DFT results

Q: What does an optimally tuned hybrid (PBE-based) give for BeSiN$_{2}$ (P$\bar{4}$m2)?
A: The calculated band gap indirectness (E$_{dir}$ − E$_{g}$) from the optimally tuned hybrid is 0.21 eV, the tuned short-range Fock exchange fraction α is 29.1 % and the ⟨r²⟩ − ⟨r⟩² of the Wannier function used for tuning is 1.22 Å².

Q: What does an optimally tuned hybrid (PBE-based, with a spin-orbit correction) give for Ba$_{4}$Al$_{6}$O$_{13}$ (I$\bar{4}$3m)?
A: The calculated band gap indirectness (E$_{dir}$ − E$_{g}$) from the optimally tuned hybrid is 0.02 eV.

Task: estimate the an optimally tuned hybrid (PBE-based, with a spin-orbit correction) result for CaZr(AsO$_{4}$)$_{2}$ (I$\bar{4}$m2).
Answer: calculated band gap indirectness (E$_{dir}$ − E$_{g}$) from the optimally tuned hybrid 0.00 eV

Task: estimate the an optimally tuned hybrid (PBE-based) result for Mg3P2 (Ia-3).
Answer: calculated band gap indirectness (E$_{dir}$ − E$_{g}$) from the optimally tuned hybrid 0.00 eV, tuned short-range Fock exchange fraction α 29.4 % and ⟨r²⟩ − ⟨r⟩² of the Wannier function used for tuning 2.84 Å²

Q: What does an optimally tuned hybrid (PBE-based, with a spin-orbit correction) give for Cs2RbGaOS2 (P21/c)?
A: The calculated band gap indirectness (E$_{dir}$ − E$_{g}$) from the optimally tuned hybrid is 0.08 eV.

Q: What does an optimally tuned hybrid (PBE-based) give for thortveitite (Sc2Si2O7) (C2/m)?
A: The calculated band gap indirectness (E$_{dir}$ − E$_{g}$) from the optimally tuned hybrid is 0.21 eV, the tuned short-range Fock exchange fraction α is 33.1 % and the ⟨r²⟩ − ⟨r⟩² of the Wannier function used for tuning is 0.94 Å².

Q: What does an optimally tuned hybrid (PBE-based, with a spin-orbit correction) give for TiGeO4 (Cmmm)?
A: The calculated band gap indirectness (E$_{dir}$ − E$_{g}$) from the optimally tuned hybrid is 0.00 eV.

Q: What does an optimally tuned hybrid (PBE-based, with a spin-orbit correction) give for sulvanite-type Cu$_{3}$TaTe$_{4}$?
A: The calculated band gap indirectness (E$_{dir}$ − E$_{g}$) from the optimally tuned hybrid is 0.62 eV.

Q: What does an optimally tuned hybrid (PBE-based, with a spin-orbit correction) give for Hg$_{3}$V$_{2}$O$_{6}$ (C2/m)?
A: The calculated band gap indirectness (E$_{dir}$ − E$_{g}$) from the optimally tuned hybrid is 0.38 eV.

Task: estimate the an optimally tuned hybrid (PBE-based, with a spin-orbit correction) result for W$_{2}$Si$_{3}$O$_{12}$ (P321).
Answer: calculated band gap indirectness (E$_{dir}$ − E$_{g}$) from the optimally tuned hybrid 0.02 eV

Q: What does an optimally tuned hybrid (PBE-based, with a spin-orbit correction) give for HgAl2Te4 (Pc)?
A: The calculated band gap indirectness (E$_{dir}$ − E$_{g}$) from the optimally tuned hybrid is 0.07 eV.

Task: estimate the an optimally tuned hybrid (PBE-based, with a spin-orbit correction) result for Zn$_{7}$O$_{6}$S (P6$_{3}$).
Answer: calculated band gap indirectness (E$_{dir}$ − E$_{g}$) from the optimally tuned hybrid 0.00 eV

Task: estimate the an optimally tuned hybrid (PBE-based, with a spin-orbit correction) result for SrCdO2 (R-3m, No. 166).
Answer: calculated band gap indirectness (E$_{dir}$ − E$_{g}$) from the optimally tuned hybrid 0.46 eV

Task: estimate the an optimally tuned hybrid (PBE-based, with a spin-orbit correction) result for CdAl$_{3}$As$_{3}$Se (R3m).
Answer: calculated band gap indirectness (E$_{dir}$ − E$_{g}$) from the optimally tuned hybrid 0.00 eV

Q: What does an optimally tuned hybrid (PBE-based, with a spin-orbit correction) give for ordered In$_{0.5}$Ga$_{0.5}$P (Pna2$_{1}$)?
A: The calculated band gap indirectness (E$_{dir}$ − E$_{g}$) from the optimally tuned hybrid is 0.00 eV.

Q: What does an optimally tuned hybrid (PBE-based) give for wurtzite BeO (P63mc)?
A: The calculated band gap indirectness (E$_{dir}$ − E$_{g}$) from the optimally tuned hybrid is 0.00 eV, the tuned short-range Fock exchange fraction α is 36.6 % and the ⟨r²⟩ − ⟨r⟩² of the Wannier function used for tuning is 0.81 Å².

Task: estimate the an optimally tuned hybrid (PBE-based, with a spin-orbit correction) result for vacancy-ordered double perovskite Rb$_{2}$TiCl$_{6}$.
Answer: calculated band gap indirectness (E$_{dir}$ − E$_{g}$) from the optimally tuned hybrid 0.03 eV

Task: estimate the an optimally tuned hybrid (PBE-based) result for Al2Si5C5N2 (R3m).
Answer: calculated band gap indirectness (E$_{dir}$ − E$_{g}$) from the optimally tuned hybrid 1.37 eV, tuned short-range Fock exchange fraction α 26.7 % and ⟨r²⟩ − ⟨r⟩² of the Wannier function used for tuning 1.89 Å²

Task: estimate the an optimally tuned hybrid (PBE-based, with a spin-orbit correction) result for zinc-blende GaAs.
Answer: calculated band gap indirectness (E$_{dir}$ − E$_{g}$) from the optimally tuned hybrid 0.00 eV

Task: estimate the an optimally tuned hybrid (PBE-based, with a spin-orbit correction) result for Rb$_{3}$As$_{9}$P$_{2}$ (Pbcn).
Answer: calculated band gap indirectness (E$_{dir}$ − E$_{g}$) from the optimally tuned hybrid 0.00 eV

Task: estimate the an optimally tuned hybrid (PBE-based, with a spin-orbit correction) result for Zn2GeSe4 (I-42m).
Answer: calculated band gap indirectness (E$_{dir}$ − E$_{g}$) from the optimally tuned hybrid 0.00 eV

Task: estimate the an optimally tuned hybrid (PBE-based) result for Ca3MgAlCO2N (R3m).
Answer: calculated band gap indirectness (E$_{dir}$ − E$_{g}$) from the optimally tuned hybrid 0.91 eV, tuned short-range Fock exchange fraction α 20.1 % and ⟨r²⟩ − ⟨r⟩² of the Wannier function used for tuning 2.35 Å²

Task: estimate the an optimally tuned hybrid (PBE-based, with a spin-orbit correction) result for CdIn$_{2}$SnP$_{4}$ (I$\bar{4}$).
Answer: calculated band gap indirectness (E$_{dir}$ − E$_{g}$) from the optimally tuned hybrid 0.00 eV

Task: estimate the an optimally tuned hybrid (PBE-based, with a spin-orbit correction) result for Ba$_{3}$TeO$_{6}$ (P$\bar{1}$).
Answer: calculated band gap indirectness (E$_{dir}$ − E$_{g}$) from the optimally tuned hybrid 0.17 eV

Task: estimate the an optimally tuned hybrid (PBE-based, with a spin-orbit correction) result for ordered In$_{0.5}$Al$_{0.5}$F$_{2}$ (Cc).
Answer: calculated band gap indirectness (E$_{dir}$ − E$_{g}$) from the optimally tuned hybrid 0.61 eV